Computed values

When AuAl3As2Se2 [No. 115] is calculated with DFT (r2SCAN), the density is 5.149 g/cm^3, the mean nearest-neighbor separation is 2.461 Å, the cell parameter a is 4.005 Å, the cell length c is 11.78 Å and the ⟨d⟩ from the Au site to its 4 NNs is 2.612 Å.

We ran hybrid DFT (HSE06) on intermetallic MoAl [No. 194] (in the unit cell of TaAl) and found that its theoretical Eg is 0.00 eV.